DFT results

[r2SCAN meta-GGA] post-perovskite calcium iridate, (131) slab: surface formation energy = 1.58 J m-2
[r2SCAN meta-GGA] sodium rhenate(VII) (NaReO4) (I41/a), (112) slab: surface formation energy = 0.23 J m-2
[r2SCAN meta-GGA] Rh2CdGe (P4/mmm), (001) slab: surface formation energy = 1.40 J m-2
[r2SCAN meta-GGA] SrPd2Ag3 (P6/mmm), (11-22) slab: surface formation energy = 1.12 J m-2
[r2SCAN meta-GGA] lithium hexafluorogermanate (Li2GeF6) (P321), (11-20) slab: surface formation energy = 0.34 J m-2
[r2SCAN meta-GGA] Ca5MnO6 (C2/m), (101) slab: surface formation energy = 0.76 J m-2
[r2SCAN meta-GGA] Cd15Be8AuO24 (P1), (11-1) slab (remark: may be polar): surface formation energy = 0.93 J m-2
[r2SCAN meta-GGA] LaNiAg (Cmcm), (170) surface, no spin: surface formation energy = 0.98 J m-2
[r2SCAN meta-GGA] TiBe12 (I4/mmm), (101) surface: surface formation energy = 2.42 J m-2
[DFT (PBEsol)] Ta2NbC2 (R-3m), (01-15) slab: surface formation energy = 2.32 J m-2
[r2SCAN meta-GGA] Sm4PdO7 (P-1), (122) slab: surface formation energy = 1.24 J m-2
[r2SCAN meta-GGA] PbCu2CdSe3S (Cm), (001) slab: surface formation energy = 0.32 J m-2
[r2SCAN meta-GGA] V32N3 (P2/m), (203) surface: surface formation energy = 2.84 J m-2
[r2SCAN meta-GGA] Cu8GaAl7O16 (R-3m), (01-18) slab: surface formation energy = 1.74 J m-2
[r2SCAN meta-GGA] NaSi2N3 (Cmc21), (010) slab: surface formation energy = 1.86 J m-2
[r2SCAN+rVV10] InAlSb2 (P-4m2), (113) slab: surface formation energy = 0.73 J m-2
[r2SCAN meta-GGA] dolomite-type barium titanium borate, (0001) slab: surface formation energy = 0.69 J m-2
[r2SCAN meta-GGA] Zr3C (R-3m), (10-17) slab: surface formation energy = 1.70 J m-2
[r2SCAN meta-GGA] Ca24ZrTi3O32 (Pm-3m), (100) slab: surface formation energy = 0.75 J m-2
[r2SCAN meta-GGA] Sc3Fe7B2 (R-3m), (10-11) slab: surface formation energy = 2.28 J m-2
[r2SCAN meta-GGA] Zr8O2N3 (C2/m), (221) surface: surface formation energy = 1.68 J m-2
[r2SCAN meta-GGA] Zr3TiMo8O32 (C2), (101) slab: surface formation energy = 0.65 J m-2
[r2SCAN meta-GGA] Ba2BiGa11O20 (Cm), (010) slab: surface formation energy = 1.37 J m-2
[DFT (PBEsol)] Nb3Cr3N (Fd-3m), (111) surface, no spin: surface formation energy = 2.79 J m-2